the dissociation of adsorbed MoOCl4 into adsorbed MoOCl3 and Cl on Cl-precovered Mo(110) (5.3 Cl atoms per nm²) (slab cell with a surface area of 1.12 nm²) was studied in rev-vdW-DF2 (remark: this method missed its lab check on clean surfaces' barriers; the layer rearranges into a higher form than its reference, and a lower one may exist; the clean surface's value is doubtful), where its coverage-induced shift of the transition-state energy from its clean-surface value, both relative to the gas phase equals 1.84 eV. the reaction Rh(acac)(cod)* → Rh(cod)* + acac* on Rh(111) precovered with 5.1 H per nm² (1.57 nm² cell, acac: acetylacetonate, cod: 1,5-cyclooctadiene) was studied in rev-vdW-DF2 (remark: this method missed its lab check on clean surfaces' barriers; DFT didn't follow the whole path; an earlier saddle may be higher; the clean surface's value is doubtful), where its coverage-induced shift of the transition-state energy from its clean-surface value, both relative to the gas phase equals 0.08 eV. Within rev-vdW-DF2, the transfer of one hydrogen atom from N2H4* to the surface, leaving NH2NH*, on Ru(0001) initially covered with 1.3 Cp rings/nm² (slab cell with a surface area of 1.59 nm²) (remark: this method missed its lab check on clean surfaces' barriers; the clean surface's cell may differ in width) is found to have a coverage-induced shift of the transition-state energy from its clean-surface value, both relative to the gas phase of 0.34 eV. Within rev-vdW-DF2, the reaction Ir(EtCp)(cod)* → Ir(EtCp)* + cod* on Ir(111) precovered with 5.0 O per nm² (1.61 nm² cell, cod: 1,5-cyclooctadiene) (remark: this method missed its lab check on clean surfaces' barriers; the barrier may be too high, as the path starts above the reactants' lowest state; DFT didn't follow the whole path; the clean surface's value is doubtful) is found to have a coverage-induced shift of the transition-state energy from its clean-surface value, both relative to the gas phase of -0.03 eV. Within r2SCAN+rVV10//rev-vdW-DF2, the reaction Mo(C6H6)* → Mo(cyclo[CCHCHCHCHCH])* + H* on Si-terminated tetragonal MoSi2(112) precovered with 9.7 Si per nm² (slab cell with a surface area of 1.24 nm²) (remark: the same calculation in rev-vdW-DF2 missed its lab check on clean surfaces' barriers; the layer has a lower arrangement that the search missed; the barrier may be far too high, as the path may not begin at the reactant's lowest pose; the surface itself rearranges; counts from the reactant's rearranged layer; the top may be too high, as its layer is in a higher form than the reactant's; the barrier may be too low, as DFT didn't follow the whole path; it binds differently on the clean surface) is found to have a coverage-induced shift of the transition-state energy from its clean-surface value, both relative to the gas phase of 0.55 eV. the reaction AlH3(N(CH3)3)* → AlH3* + N(CH3)3* on Al/Ni-terminated NiAl(110) precovered with 22.4 Ni per nm² (slab cell with a surface area of 0.94 nm²) was studied in optB88-vdW//rev-vdW-DF2 (remark: the same calculation in rev-vdW-DF2 missed its lab check on clean surfaces' barriers; the barrier may be far too high, as the path may not begin at the reactant's lowest pose; only an estimate, as no saddle converged; the clean surface's value is doubtful), where its coverage-induced shift of the transition-state energy from its clean-surface value, both relative to the gas phase equals -0.97 eV.